DFT results

SnMgCuS4 (Imma, #74) | r²SCAN | quadrupole coupling size (Mg) 1.22 MHz | highest NQR line (Mg) 0.332 MHz | field gradient Vzz (Sn) -6.68 ×10²¹ V/m² | field gradient's asymmetry (Sn) 0.18